r2SCAN+U predicts that Pb2CdNpO6 in P21/c, monoclinic has a Pb-site V_zz of -10.8 ×10²¹ V/m², a η of the EFG at Pb of 0.10, a Cd-site V_zz of 6.87 ×10²¹ V/m² and a η of the EFG at Cd of 0.73.

r2SCAN meta-GGA predicts that CrFeB in Fmmm, orthorhombic has a B-site V_zz of 1.11 ×10²¹ V/m², a η of the EFG at B of 0.44, a magnitude of the B quadrupole coupling constant of 1.09 MHz and a highest B NQR frequency of 0.565 MHz.

r2SCAN meta-GGA predicts that BaRh5Sb2 in Immm has a Ba-site V_zz of -1.52 ×10²¹ V/m², a η of the EFG at Ba of 0.07, a magnitude of the Ba quadrupole coupling constant of 8.67 MHz, a highest Ba NQR frequency of 4.34 MHz, a Sb-site V_zz of 12.1 ×10²¹ V/m² and a η of the EFG at Sb of 0.11.

r2SCAN+rVV10 predicts that C14H16N2O6 in P21/c, monoclinic has a N-site V_zz of -7.21 ×10²¹ V/m², a η of the EFG at N of 0.41, a magnitude of the N quadrupole coupling constant of 3.56 MHz and a highest N NQR frequency of 3.04 MHz.